{"formula": "4H-SiC", "sg": "P63mc", "case": "vanadium (V, which isn't a vacancy) on Si's site next to a vacancy of C, 4H polytype, charge +2, spin 1/2, on the hexagonal site of C and the quasi-cubic site of Si, about Cs symmetry, nucleus: Si with 4 C at 1.88 to 1.90 Å, 3.23 Å from the atom with the most spin, mean of 2 alike", "xc": "r²SCAN on HSE06 geometries", "net spin on the atom (in its Voronoi cell) [electrons]": 0.005}
{"formula": "monoclinic hafnium oxide", "case": "H–Ba complex (H_i–Ba_Hf), charge 0, spin 1/2, about C1 symmetry, nucleus: Hf with 8 O at 2.04 to 2.88 Å, 2.15 Å from the atom with the most spin", "xc": "DD-PBE0 on HSE06 geometries", "remark": "this charge is never the stable one", "net spin on the atom (in its Voronoi cell) [electrons]": -0.007}
{"formula": "zinc-blende GaAs", "sg": "F-43m", "case": "Au on Ga's site, charge +1, spin 3/2, about C3v symmetry, nucleus: Au with 4 As at 2.51 to 2.53 Å, part of the defect and with the most spin", "xc": "PBEsol on HSE06 geometries", "remark": "the ground state is unsure; not a gapped ground state in this method", "net spin on the atom (in its Voronoi cell) [electrons]": 0.373}
{"formula": "α-alumina", "case": "Nb dopant on an Al site (Nb_Al), charge 0, spin 1, about C3 symmetry, nucleus: Nb with 6 O at 2.04 to 2.13 Å, part of the defect and with the most spin", "xc": "DD-PBE0 on HSE06 geometries", "net spin on the atom (in its Voronoi cell) [electrons]": 1.519}
{"formula": "zinc-blende SiGe", "sg": "F-43m", "case": "Ag on Si's site, an ordered alloy, charge 0, spin 1/2, about Cs symmetry, nucleus: Si with 4 Ge at 2.37 to 2.41 Å, 2.37 Å from the atom with the most spin, mean of 2 alike", "xc": "DD-PBE0 on HSE06 geometries", "remark": "not the lowest state that a search found; not HSE06's ground state; may be spin-contaminated; sensitive to the k-mesh", "net spin on the atom (in its Voronoi cell) [electrons]": 0.037}
{"formula": "hexagonal boron nitride", "case": "vacancy–C complex (V_B–C_B), at the measured lattice, charge 0, spin 1, about Cs symmetry, nucleus: N with 3 B at 1.44 to 1.46 Å, 2.39 Å from the atom with the most spin", "xc": "r²SCAN on HSE06 geometries", "remark": "not fully relaxed", "net spin on the atom (in its Voronoi cell) [electrons]": 0.042}
{"formula": "monoclinic zirconia", "sg": "P21/c", "case": "Ga dopant on a Zr site (Ga_Zr), charge 0, spin 1/2, about C1 symmetry, nucleus: O with 3 Zr at 2.05 to 2.20 Å, 2.73 Å from the atom with the most spin", "xc": "r²SCAN on HSE06 geometries", "remark": "a lower, rearranged state exists", "net spin on the atom (in its Voronoi cell) [electrons]": 0.064}
{"formula": "hexagonal gallium nitride", "case": "Sc–As complex (Sc_Ga–As_N), charge +2, spin 1, about Cs symmetry, nucleus: Sc with 4 N at 2.04 to 2.26 Å, 1 As at 2.52 Å and 3 Ga at 2.73 Å, part of the defect, 2.52 Å from the atom with the most spin", "xc": "PBEsol on HSE06 geometries", "net spin on the atom (in its Voronoi cell) [electrons]": 0.010}
{"formula": "C", "sg": "Fd-3m", "case": "Al on C's site next to Be on C's site, charge 0, spin 1/2, about Cs symmetry, nucleus: C with 4 C at 1.50 to 1.55 Å, 1.5 Å from the atom with the most spin", "xc": "r²SCAN on HSE06 geometries", "net spin on the atom (in its Voronoi cell) [electrons]": 0.000}
{"formula": "α-quartz SiO2", "sg": "P3221", "case": "Zr on Si's site next to interstitial K, charge 0, spin 1/2, about C1 symmetry, nucleus: Si with 4 O at 1.58 to 1.63 Å, 3.23 Å from the atom with the most spin", "xc": "HSE06 hybrid DFT", "remark": "this charge is never the stable one", "net spin on the atom (in its Voronoi cell) [electrons]": 0.004, "net s spin on the atom (in its PAW sphere) [electrons]": 0.001, "net p spin on the atom (in its PAW sphere) [electrons]": 0.001, "net d spin on the atom (in its PAW sphere) [electrons]": 0.001}
{"formula": "3C-gallium phosphide", "case": "H–vacancy complex (H_i–V_P), charge +1, spin 1/2, about Cs symmetry, nucleus: Ga with 3 P at 2.34 to 2.37 Å, with the most spin", "xc": "HSE06 hybrid DFT", "remark": "this charge is never the stable one", "net spin on the atom (in its Voronoi cell) [electrons]": 0.331, "net s spin on the atom (in its PAW sphere) [electrons]": 0.077, "net p spin on the atom (in its PAW sphere) [electrons]": 0.173, "net d spin on the atom (in its PAW sphere) [electrons]": 0.001}
{"formula": "wurtzite zinc oxide", "sg": "P63mc", "case": "vacancy–Cu complex (V_O–Cu_Zn), charge 0, spin 1/2, about Cs symmetry, nucleus: Cu with 3 O at 1.91 to 1.95 Å, part of the defect and with the most spin", "xc": "r²SCAN on HSE06 geometries", "remark": "this charge is never the stable one", "net spin on the atom (in its Voronoi cell) [electrons]": 0.623}